First-principles data

Sc2IrAl(110) surface [P4/mmm], 7.0 Å slab / HSE (remark: doubtful: it includes the strain energy of another functional's geometry) / surface energy 1.58 J/m²